Ag in Fm-3m, Co migration by the vacancy mechanism, path: the lowest for long-range travel, on Ag's site, paired with a vacancy of Ag | r²SCAN (remark: a rival form or path lies close; the same calculation in PBEsol missed its lab check) | migration volume (positive if pressure raises the barrier) 3.3 Å³ | slope of the migration barrier with tensile biaxial strain in the (111) plane (minimum over orientations) -31 meV/% | slope of the migration barrier with tensile biaxial strain in the (111) plane (maximum over orientations) -15 meV/% | slope of the migration barrier with tensile strain under uniaxial stress along [100] (minimum over orientations) -47 meV/% | slope of the migration barrier with tensile strain under uniaxial stress along [100] (maximum over orientations) 19 meV/%
(Y_Zr, V_O) defect pair at the 180° domain wall parallel to (100) in the polar orthorhombic Pca2₁ phase of ZrO2, with the tetragonal pattern reversed and the polar layers in register, charge +1, defect at (0, 0, 0) and (0.25, -0.25, 0.25) of the non-polar parent's cell, 3-fold O site, one defect per 51 Å² of wall | r²SCAN+rVV10 (remark: not checked against measurements; the defect changes its form as the wall passes; a layer can be half reversed, so the wall's places are only nominal; the wall slides freely from some places; the wall is held partway through a step, so it depends on the defects' spacing; uncorrected for its images' field, which can attract the wall) | binding energy to the wall (positive if they attract) 1.254 eV
a-Al2O3 (7.2 OH/nm²), reaction acetone → C3H5O* + H* (as an enolate), simulation cell cross-section 1.11 nm² | rev-vdW-DF2//r²SCAN+rVV10 (remark: not checked against measurements; one patch of a glass that a learned potential made; other bonds change too; the slab has a lower form) | reaction energy (from the separated reactants to the adsorbed products, with the surface annealed) -0.59 eV
Al5W in P6_322, no. 182, W excess of 0.2 at.% | RPBE + dilute-defect thermodynamics (remark: the same calculation in r2SCAN missed its lab check on diffusion in compounds; a lower path may exist; may depend on the cell's size) | effective activation energy at 300 °C of diffusion by the W interstitial, formation plus migration (along c) 5.41 eV
cleavage of free Ni(CO)3(PH3)⁺ into Ni(CO)2(PH3) and CO with the charge remaining on Ni(CO)2(PH3) | ωB97M-V//ωB97X-D3(BJ) (remark: not checked against measurements; far from the other functionals; the double hybrid and the other functionals disagree) | dissociation energy at 0 K 0.72 eV
initially bare anatase TiO2(101), after replacing 5.2 O per nm² by 2 Br each, reaction O(surface) + 2 HBr(g) → 2 Br(surface) + H2O(g), 1.16 nm² cell | RPBE//r²SCAN+rVV10 (remark: not checked against measurements; a rebuilt layer, which a real surface needn't reach) | mean reaction energy (from zero up to this coverage) -0.10 eV | mean reaction energy (from 3.4 per nm² up to this coverage) -0.19 eV
hydrolytic cleavage of the germanium–oxygen bond of the GeO2 model compound Ge(OH)F2-OGe(OH)3 by H3O⁺ in aqueous acid, extra explicit waters: 3, etchant: 1 M, mechanism: associative | ωB97M-V/SMD//B3LYP-D4 (remark: this method missed its lab check; probably too high, as the hydronium must stay beside the bond) | electronic energy of the third intermediate relative to the separated reactants (adduct) -64.2 kJ/mol | electronic energy of the fourth transition state relative to the separated reactants (Ge-O breaks and H transfer) -33.7 kJ/mol | electronic energy of the product complex relative to the separated reactants -59.8 kJ/mol
stepped Ir(211) with one Ir atom at a depth of 0.7 Å replaced by Ge | r²SCAN+rVV10 on rescaled rev-vdW-DF2 geometries (remark: the same calculation in rev-vdW-DF2 missed its lab check on pure metals) | substitution energy (Ge taken from solid Ge, Ir returned to solid Ir) -1.09 eV | segregation energy (from the like site 4.6 Å deep, negative if this site is favored) -1.61 eV
the reaction CCHCCHCO* → CHCCHC* + CO* on Ru(0001) | optB88-vdW//rev-vdW-DF2 (remark: the same calculation in rev-vdW-DF2 missed its lab check) | activation barrier from the adsorbed reactant 0.92 eV
first transition state in the aqueous cleavage of the Hf-O bond of Hf(OH)3-OSi(OH)3 (a cluster model of a silicate of Hf) by HCl, 3 further explicit waters, etchant at 1 mol/L, its parts already together, a path on which the metal first binds the new group; at this point: Hf-Cl forms | ωB97M-V/SMD//B3LYP-D4 | Hf-O Wiberg bond order (bond to the leaving group) 0.74 | intrinsic atomic orbital charge on the central Hf 1.79 e | intrinsic atomic orbital charge on the leaving O -0.96 e | Hf-Cl Wiberg bond order (forming bond) 0.13
single Mo adatom at a close-packed step on Mo(110) with Sb in every other edge site | RPBE (remark: the same calculation in r2SCAN+rVV10 missed its lab check on metal adatoms; the adatom is metastable, as it's lower once it enters or rearranges the surface; the added element's arrangement is assumed) | adsorption energy at the step's foot, from the free atom (negative if bound) -4.821 eV
tungstenite (WS2) in P6_3/mmc, no. 194, Cl_S-N_S complex, 2H polytype, at the measured lattice, charge 0, C3v symmetry, local vibrational mode: the 2nd highest of 3 | HSE06 | harmonic wavenumber 591 cm-1
free pair of neutral fluorine and bromine atoms, lowest-energy state found, with respect to the isolated atoms | scalar-relativistic ωB97M-V (remark: not checked against measurements) | interaction energy (1 Å apart) 40.91 eV | interaction energy (1.1 Å apart) 21.95 eV | interaction energy (1.2 Å apart) 10.90 eV | interaction energy (1.3 Å apart) 4.480 eV | interaction energy (1.4 Å apart) 0.802 eV | interaction energy (1.5 Å apart) -1.224 eV
unsupported 6-cation-layer Hf0.5Zr0.5O2 (001) slab cleaved from the tetragonal P42/nmc phase, layered order with alternate Hf and Zr planes, 3.6 × 3.6 × 5.2 Å reference cell for indices, -1.5% biaxial lattice strain, no surface passivation | one-shot HSE06 on r²SCAN+rVV10 orbitals and geometries (remark: not checked against measurements; the k-mesh can miss a band edge) | electron affinity (from the bulk band edge, mean of both faces) 2.81 eV
gas-phase dissociative ionization e⁻ + BH2(OEt) → BH2 + OEt⁺ (rearranged) + 2 e⁻ | ωB97M-V//ωB97X-D3(BJ) (remark: not checked against measurements) | thermochemical threshold energy at 0 K 12.27 eV
free pair of neutral beryllium and chromium atoms, most stable electronic state found within the spin-unrestricted approach | scalar-relativistic CCSD(T) (remark: unlike r2SCAN's) | net number of unpaired spins (0.125 Å apart) 2 | net number of unpaired spins (0.15 Å apart) 2 | net number of unpaired spins (0.2 Å apart) 2 | net number of unpaired spins (0.25 Å apart) 2 | net number of unpaired spins (0.3 Å apart) 2 | net number of unpaired spins (0.4 Å apart) 2